Simulation summary

Mg4S2SeTe (Imma), P substituting for S (PS) (site 1 of 2), 1/8 substitution by revTPSS (remark: doubtful) -> M_tot per cell 0.195 Bohr magnetons, maximum spin magnetic moment on a single atom 0.028 Bohr magnetons
In2K3Cs9As6 (Pm) by r2SCAN+D3(BJ)-ATM (remark: doubtful: it includes the strain energy of another functional's geometry) -> mixing enthalpy with respect to P21/m Cs6InAs3 and P21/m K6InAs3 15.98 meV atom⁻¹
NiCo2Fe3 (P4/mmm) by PET-OMat-S (machine-learned potential) -> second-order elastic constant C44 105.5 GPa, Hill-averaged Poisson ratio 0.397
PtNiSi2 (Pmn21), (100) surface, 10.6 Å film by r²SCAN (remark: doubtful: it includes the strain energy of another functional's geometry) -> surface energy 1.7 J m-2